single Ru adatom on Mo(110) with Ti in a quarter of its top layer | r²SCAN+rVV10 (remark: the added element's arrangement is assumed) | shortest distance to an Mo atom at the most stable adsorption site: 2.37 Å | adatom z coordinate at its ground-state site, with the clean surface's topmost atom at z = 0: 1.71 Å | Bader charge at the lowest-energy site: -0.74 e | abs(ms) of the adatom from Hirshfeld partitioning, lowest-energy adsorption site: 0.00 μB
the reaction Ru(tmm)(CO)3* → Ru(CH2C(CH)CH2)(CO)3* + H* on Ru(0001), tmm: trimethylenemethane | RPBE//rev-vdW-DF2 (remark: this method puts whole depositions too far uphill; a ligand is bound by another atom than usual) | reaction energy with each species adsorbed separately: -0.58 eV
reaction SbI(g) → Sb(g) + I(g) | B2GP-PLYP-D3(BJ)//ωB97X-D3(BJ) (remark: not checked against measurements) | bond dissociation energy (BDE) at 0 K: 2.09 eV
gaseous Sb(NMe2)⁺, doublet, cation of: (dimethylamido)antimony | ωB97X-D3(BJ) | Sb Hirshfeld charge: 0.73 e | net Hirshfeld charge on the dimethylamide ligand: 0.27 e | unpaired spin population on antimony from Hirshfeld analysis: 1.00 | Hirshfeld spin population of the NMe2 group: 0.00
bare W(110), ordered monolayer of the sulfonic acid C10H5F17O3S (R-SO3H → RSO3* + ½ H2, R = 1H,1H,2H,2H-perfluorodecyl), 3.54 molecules per nm², 1 per cell | optB88-vdW on rev-vdW-DF2 geometries (remark: this kind of calculation missed its lab check; such changes were mostly too negative; noisy by about 0.05 eV) | ΔWF upon coating: -1.15 eV
bare Ge(001)-2×1 surface, reaction GeH4(g) → GeH3* + H* (dissociative adsorption; GeH3 goes to the Ge atom and H to the Si atom) at the two atoms of one dimer (bare Ge and bare Si), 2.56 nm² cell | transition-state theory on rev-vdW-DF2//r²SCAN+rVV10 (remark: r2SCAN+rVV10 missed its lab check on barriers) | log10 of the reaction rate per free site in s⁻¹ from the gas at 1 Torr and 300 °C: 1.2 | log10 of the reaction rate per free site in s⁻¹ from the gas at 1 Torr and 400 °C: 1.5 | log10 of the reaction rate per free site in s⁻¹ from the gas at 1 Torr and 500 °C: 1.7 | log10 k_ads→TS (k in s⁻¹) at 300 °C: 8.4 | log10 k_ads→TS (k in s⁻¹) at 400 °C: 9.0 | log10 k_ads→TS (k in s⁻¹) at 500 °C: 9.4
Co(CO)3(NO) adsorbed on Co/Si-terminated CoSi(100) | rev-vdW-DF2 (remark: a pose with a barely broken bond is lower; some starts fell apart, so it may be short-lived) | ΔZPE of adsorption: 0 eV | net Bader charge of the adsorbate: -1.27 e | adsorbate-induced work function change, one adsorbate per 1.17 nm²: 0.43 eV | highest harmonic wavenumber of the adsorbate: 2047 cm-1
β-Si3N4, carbon atom occupying a nitrogen lattice site, on the 2c site with 3 Si neighbours at a mean 1.73 Å, with the pure elements as reservoirs | r²SCAN with HSE06 band edges (remark: not checked against measurements) | defect formation energy at mid-gap: 3.34 eV | most stable charge state with the Fermi level at midgap: -1 e
amorphous multicomponent oxide with In, Ga and Zn cations in a mole ratio of 4:2:3, O atom (bonded to 1 In and 2 Ga; 3.24 Å from the defect) at interstitial H (charge -1; as H on metal; nearest metals Zn at 1.8 Å, In at 1.9 Å, Zn at 3.0 Å, Zn at 3.1 Å and In at 3.2 Å) | HSE06 on r²SCAN geometries (remark: such values missed their lab check; a learned potential made the glass; usually not the lowest form at this charge) | ¹⁷O quadrupolar coupling constant C_Q: 5.28 MHz
the reaction CNH2* → CNH* + H* on Si-terminated tetragonal MoSi2(112) | rev-vdW-DF2 (remark: not checked against measurements) | reaction energy with each species adsorbed separately: -0.15 eV
gas-phase silylation reaction PtCl2(CO)2 + SiH4 → Pt(SiH3)Cl(CO)2 + HCl | ωB97X-D3(BJ) | length of the newly formed Pt–Si bond in the first product: 2.36 Å | Mayer bond order of the first product's new platinum–silicon bond: 0.83 | q_Pt (Hirshfeld, product 1): 0.20 e | H-Cl bond length in the second product (bond formed by the reaction): 1.28 Å | MBO of the newly formed H–Cl bond in product 2: 0.99
amorphous InGaZnO4 of low density (5.53 g/cm³), O atom (neighbours Zn at 1.91 Å (which has 4 O), In at 2.04 Å (4 O), In at 2.09 Å (4 O); 1.81 Å from the defect) at an O vacancy (charge +1; the missing O was bonded to 3 In and 1 Zn; nearest metals In at 1.9 Å, Zn at 2.2 Å, In at 2.5 Å, In at 2.8 Å and In at 2.9 Å) | r2SCAN (remark: not checked against measurements; a learned potential made the glass; this form is never the stable one in HSE06) | isotropic hyperfine interaction constant of the ¹⁷O nucleus: -81.0 MHz | smallest-magnitude principal component of the oxygen-17 hyperfine interaction: -72.0 MHz | intermediate-magnitude principal value of the ¹⁷O hyperfine tensor: -72.0 MHz | largest-magnitude ¹⁷O A-tensor principal component: -99.0 MHz
one Zr atom on free-standing graphene with a divacancy whose 4 rim atoms are replaced by N and O in turn, where it lands, in a periodic sheet of 70 atoms | r²SCAN+rVV10 | work function on the side with the atom: 3.85 eV
a 4-atom Cu cluster on α-cristobalite SiO2(101) with 4.9 Si-CH3 per nm², lowest form found, unreacted with the surface | rev-vdW-DF2 (remark: the same calculation in r2SCAN+rVV10 missed its lab check) | energy gain per atom on clustering of isolated adatoms (positive if clustering is favourable): 1.52 eV | energy to remove one atom from the cluster as an isolated adatom: 2.28 eV | formation energy per metal atom (reference: bulk metal): 1.83 eV | binding energy per atom relative to free atoms (positive = bound): 1.77 eV | reaction energy for dissociation into adsorbed fragments of 2 and 2 atoms: 1.19 eV
a-In-Ga-O (cation ratio In:Ga = 1:5), In atom (neighbours O at 2.09, 2.13, 2.16 and 2.20 Å; nearest metal Ga at 3.25 Å; 1.96 Å from the defect) with the most spin in its sphere at an O vacancy (charge +1; the missing O was bonded to 1 In and 2 Ga; nearest metals Ga at 1.8 Å, In at 2.0 Å, Ga at 2.5 Å, Ga at 3.4 Å and Ga at 3.5 Å) | HSE06 on r²SCAN geometries (remark: not checked against measurements; a learned potential made the glass; this method's Ga and In couplings were 30 to 70% too small in two measured radicals; the isotropic part lacks core polarization) | isotropic hyperfine parameter a for In-115: 4164 MHz | A_min(¹¹⁵In) (hyperfine principal value of smallest magnitude): 4093 MHz | intermediate-magnitude principal value of the ¹¹⁵In hyperfine tensor: 4095 MHz | principal ¹¹⁵In hyperfine coupling constant of greatest magnitude: 4303 MHz
Cu2O in Pn-3m, Al on Cu's site | HSE06 (remark: a further charge may be stable; a charge may not be stable) | most positive stable charge state: 2 e
Ni2Si in Pnma, #62, free-standing (100) nanofilm (thickness 0.49 nm), 12 atomic layers, both faces Ni-terminated and cut 0.63 Å above the next Ni layer | PBEsol on rescaled r²SCAN geometries (remark: this method missed its lab check on elements' work functions) | electron work function: 4.88 eV
Si(110) covered by nitrided SiO2, Si dangling bond (backed by three Si, a centre of the Pb family) near the interface, 1.0 Å into the Si from interface 2 | HSE06 (remark: one site in one model) | net spin moment, q = +1: 0.00 μB | shortest interatomic distance from the Si atom to a bonded neighbor, Si, charge state +1: 2.315 Å | IAO partial charge on Si (charge state +1): 0.13 e
Ti in P63/mmc, #194, Mg substituting for Ti at the I2 intrinsic stacking fault on (0001) | RPBE on r²SCAN geometries (remark: not checked against measurements) | segregation energy at the site closest to the fault plane (negative = bound): -0.183 eV
AlN (amorphous), reaction Al-N + HF → Al-F + H-N of one molecule with one Al-N bond, at one 2.04 Å bond picked for a low transition state, with the attacked Al bonded to 4 N, and the leaving N to 4 Al at angles of 87°, 114° and 116° to the bond | r²SCAN+rVV10 (remark: this method missed its lab check on reaction energies; a learned potential made the glass; the search is unsure in glasses with a metal; the molecule falls apart with no barrier) | reaction energy relative to the gas-phase molecule and the pristine glass (negative = exothermic): -1.83 eV
Mo2C in Pbcn, #60, aluminum diffusion via vacancies, on Mo's site, paired with a vacancy of Mo, axes a < c < b | RPBE on r²SCAN geometries (remark: the same calculation in r2SCAN missed its lab check) | Q at fixed vacancy concentration: 2.48 eV
transition state of the gas-phase ligand exchange Zn(CH3)2 + SiH3N(CH3)2 → Zn(N(CH3)2)(CH3) + SiH3CH3, singlet path | ωB97X-D3(BJ) | length of the forming Si–C bond: 2.22 Å | Mayer bond order of the forming Si-C bond: 0.63
zinc-blende GaAs in F-43m, #216, silicon-silicon pair (Si_As–Si_Ga), charge 0, C3v symmetry, local vibrational mode: the highest of 4, shared by the defect's Si and Si | r2SCAN | mode frequency (harmonic): 454 cm-1 | harmonic mode frequency ω (64-site supercell, Brillouin zone sampled at one point): 458 cm-1 | harmonic LVM frequency (²⁸Si → ³⁰Si at both defect Si atoms): 439 cm-1
antipolar Pbca Hf0.5Zr0.5O2 (001) slab in vacuum (6 cation layers), indexed on a 10.0 × 5.2 × 5.1 Å cell, Hf and Zr in alternate planes, with 2 H2O taken up on each face per 53 Å² cell | one-shot HSE06 on r²SCAN+rVV10 orbitals and geometries (remark: this method missed its lab check; sensitive to the arrangement of H; the k-mesh can miss a band edge) | IE from the bulk valence band edge (two-face mean): 7.24 eV
slab model of the orthorhombic Pca21 ZrO2 (111) surface (free-standing, 2 cation layers), polar axis c, with 4 × (O replaced by 2 F) on each face per 46 Å² cell, faces named by its polarization as cut | r²SCAN+rVV10 (remark: not checked against measurements; the film left that phase as it relaxed, and what it became depends on the search; the phase may yet survive in DFT) | average net cation charge from Bader analysis in cation layer 1, counted from the face with positive bound charge: 2.77 e | average net cation charge from Bader analysis in cation layer 2, counted from the face with positive bound charge: 2.76 e
gas-phase electron-impact dissociative ionization HfHF2 + e⁻ → H⁺ + HfF2 + 2e⁻ | B2GP-PLYP-D3(BJ)//ωB97X-D3(BJ) (remark: not checked against measurements; the spin-orbit correction may lower a closed shell slightly too much) | thermodynamic threshold (T = 0 K): 16.47 eV
elementary step CH3N(CH2)CH3* → N(CH3)2* + CH2* on Al-terminated γ-phase TiAl(110) | harmonic transition-state theory on RPBE//rev-vdW-DF2 | base-10 logarithm of the forward reaction rate constant in s⁻¹ at 200 °C: 4.9 | base-10 logarithm of the forward reaction rate constant in s⁻¹ at 300 °C: 6.4 | base-10 logarithm of the forward reaction rate constant in s⁻¹ at 400 °C: 7.5 | log10 of the backward rate constant in site⁻¹ s⁻¹ at 300 °C and unit coverages: 0.6
aqueous half-reaction [Cu(C2H7NO)(H2O)4]²⁺ + e⁻ ⇌ [Cu(C2H7NO)(H2O)2]⁺ + 2 H2O, ligand, in any protonation state: ethanolamine | ωB97M-V/C-PCM//B3LYP-D4 with no outer waters and a literature proton hydration energy (remark: the same calculation in ωB97M-V/SMD missed its lab check) | standard reduction potential vs. SHE: 0.62 V
Te-doped m-HfO2 (P21/c), 6.25 cat% Te, stress-free, one quasi-random Hf30Te2O64 cell | PBEsol (remark: not checked against measurements) | min(apc, bpc, cpc): 5.119 Å | second-longest pseudocubic lattice parameter: 5.181 Å | max(apc, bpc, cpc): 5.303 Å
the gas-phase dissociative ionization e⁻ + PbI3 → PbI2 + I⁺ + 2 e⁻ | ωB97M-V//ωB97X-D3(BJ) (remark: not checked against measurements) | thermodynamic threshold (T = 0 K): 10.83 eV
TiSi2O6 (amorphous), reaction Ti-O + H2O → Ti-OH + H-O of one molecule with one Ti-O bond, at one 1.75 Å bond picked for a low transition state, with the attacked Ti bonded to 4 O, and the leaving O to 2 Ti at an angle of 99° to the bond | transition-state theory on r²SCAN+rVV10 (remark: not checked against measurements; a learned potential made the glass; other bonds change too; may be several orders of magnitude too high; the search is unsure in glasses with a metal; the attacked bond doesn't fully break; no tunnelling or back reaction) | log10 of the rate constant in s⁻¹ from the pre-reaction complex at 25 °C: -1.8
CH3-passivated Si(111) with one CH3 per outermost Si atom, etch step (*Si)3Si(CH3) + HF(g) + HF(g) → (*Si)2SiF(CH3) + *SiH + HF(g) (HF breaking the Si-Si back bond, with a second HF as the proton's relay), 1.15 nm² cell | transition-state theory on r²SCAN+rVV10 (remark: this method missed its lab check on barriers) | log10 of the elementary-step rate constant in s⁻¹ from the adsorbed state at T = 25 °C: -18.4 | log10 of the elementary-step rate constant in s⁻¹ from the adsorbed state at T = 250 °C: -6.5 | log10 of the elementary-step rate constant in s⁻¹ from the adsorbed state at T = 600 °C: -0.2